DFT results

Q: What does HSE06 with spin–orbit coupling give for the AlP0.8125As0.1875/GaP interface on GaP(110)?
A: The electron barrier from the first layer into the second is 0.619 eV, the hole barrier from the first layer into the second is -0.396 eV, the theoretical first layer's gap is 1.995 eV and the theoretical second layer's gap is 2.218 eV.

Q: What does a dielectric-dependent hybrid with spin–orbit coupling give for LaScO3/PbHf0.5Ge0.5O3 on LaScO3(001) (remark: this method failed a lab check: barrier for electrons)?
A: The electron barrier from the first layer into the second is -2.223 eV.

Q: What does HSE06 with spin–orbit coupling give for ZnS0.6875Te0.3125/Hg0.375Zn0.625S on GaAs(110)?
A: The electron barrier from the first layer into the second is -0.826 eV, the hole barrier from the first layer into the second is 0.669 eV, the theoretical first layer's gap is 1.954 eV and the theoretical second layer's gap is 1.797 eV.

Q: What does HSE06 with spin–orbit coupling give for the GaSb0.75As0.25/GaSb0.375As0.625 interface on InP(001)?
A: The electron barrier from the first layer into the second is -0.256 eV, the hole barrier from the first layer into the second is 0.259 eV, the theoretical first layer's gap is 0.634 eV and the theoretical second layer's gap is 0.637 eV.

Q: What does HSE06 with spin–orbit coupling give for the MgTe0.0625S0.9375/ZnSe0.375S0.625 interface on GaAs(001)?
A: The electron barrier from the first layer into the second is -0.416 eV, the hole barrier from the first layer into the second is -0.570 eV, the theoretical first layer's gap is 3.631 eV and the theoretical second layer's gap is 2.644 eV.

Task: estimate the HSE06 with spin–orbit coupling result for MgS0.625Se0.125Te0.25/ZnSe0.8125Te0.1875 on InP(001).
Answer: electron barrier from the first layer into the second -0.596 eV, hole barrier from the first layer into the second -0.601 eV, theoretical first layer's gap 3.066 eV and theoretical second layer's gap 1.869 eV

Task: estimate the HSE06 with spin–orbit coupling result for the In0.1875Al0.6875Ga0.125N/In0.0625Al0.1875Ga0.75N interface on GaN(10−10).
Answer: electron barrier from the first layer into the second -0.152 eV, theoretical first layer's gap 3.734 eV and theoretical second layer's gap 3.314 eV

Q: What does a dielectric-dependent hybrid with spin–orbit coupling give for the LaScO3/Ca0.5Sr0.5ZrO3 interface on LaScO3(001) (remark: this method failed a lab check: barrier for electrons)?
A: The electron barrier from the first layer into the second is -0.735 eV.